Computed values

1. InP(100)-(2×2), ending in P dimers with one H each, etch step *In + *PH2 + HF(g) → *In-F + PH3(g) (HF turning PH2 into PH3; once the site has reacted with 1 HF), 1.39 nm² cell: r2SCAN+rVV10 (remark: not checked against measurements) E_ads before reaction (negative = bound) -0.57 eV, overall reaction energy, separated reactants to separated products 1.85 eV
2. Ge(110), with one H on each top Ge atom, etch step (*Ge)(*GeH)2GeH + H2O(g) → (*Ge)(*GeH)GeH(OH) + *GeH2 (H2O breaking the Ge-Ge chain bond), 1.36 nm² cell: rev-vdW-DF2//r2SCAN+rVV10 (remark: not checked against measurements) adsorption energy E_ads before reaction (negative = exothermic) -0.13 eV, relative energy of the product (separated reactants = 0) 0.97 eV
3. aminated monoclinic HfO2 (001), bearing 3.8 bridging NH2 per nm² and 3.8 bridging OH per nm², etch step *Hf + *OH + HF(g) → *Hf-F + H2O(g) (HF turning OH into H2O), lateral cell area of 1.06 nm²: ωB97M-V//r2SCAN+rVV10 (remark: not checked against measurements; the surface is metastable, as it has a lower form) E_ads before reaction (negative = bound) -0.38 eV
4. NH2/NH-terminated β-Si3N4(0001) (6.0 NH2/nm², 6.0 NH/nm²), etch step (*N)2(*NH)Si(OH) + H2O(g) → (*N)2Si(OH)2···*NH2 (H2O adding across the Si-N back bond (to *NH), with a neighbouring group of the surface as the proton's relay), periodic slab with a lateral area of 1.50 nm²: HSE06-D3(BJ)//r2SCAN+rVV10 with a ωB97M-V cluster correction (remark: not checked against measurements) adsorption energy E_ads before reaction (negative = exothermic) -0.52 eV, relative energy of the product (separated reactants = 0) 1.06 eV
5. Si(100)-(2×1), with one H on each dimer atom, reaction Si-H* + SiH4 → Si-SiH3* + H2 (ligand exchange on a hydrogen-ended surface), 1.18 nm² cell: rev-vdW-DF2//r2SCAN+rVV10 (remark: not checked against measurements) adsorption energy E_ads of the reactant (negative = exothermic) -0.22 eV, overall reaction energy ΔE (isolated reactants → isolated products) -0.24 eV, ΔE_rxn from separated reactants to products still adsorbed on the surface -0.27 eV, volatile by-product desorption energy 0.03 eV
6. fluorinated bixbyite In2O3(111), with 3.4 F per nm², ligand transfer F* + AlCl(CH3)2 → CH3* + AlFCl(CH3), which hands CH3 to a top In atom (originally bonded to 3 O and 3 F), 1.78 nm² cell: ωB97M-V//r2SCAN+rVV10 (remark: not checked against measurements) E_ads before reaction (negative = bound) -2.33 eV, overall reaction energy, separated reactants to separated products 0.03 eV, reaction energy to the adsorbed products, referenced to the separated reactants, excluding desorption -2.99 eV, ΔE_des of the gaseous product 3.02 eV
7. Si(001)-2x1:H, reaction BCl3(g) + H* → BCl2* + HCl(g) (exchange with a surface group; the two bonds swap partners) at a surface Ge atom next to Si, 2.36 nm² slab cell: ωB97M-V//r2SCAN+rVV10 with a CCSD(T) cluster correction (remark: not checked against measurements) E_ads before reaction (negative = bound) -0.31 eV, reaction energy ΔE, separated reactants → separated products 0.41 eV, reaction energy to the adsorbed product state, referenced to the separated reactants, before desorption 0.23 eV, energy of desorption of the gaseous product 0.18 eV
8. five-coordinate site of GaF3(01-12), ligand transfer F* + BCl3 → Cl* + BFCl2, which hands Cl to a top Ga atom (originally bonded to 5 F), lateral cell area of 2.01 nm²: RPBE//r2SCAN+rVV10 (remark: not checked against measurements) E_ads before reaction (negative = bound) 0.14 eV, reaction energy to the adsorbed products, referenced to the separated reactants, excluding desorption 0.25 eV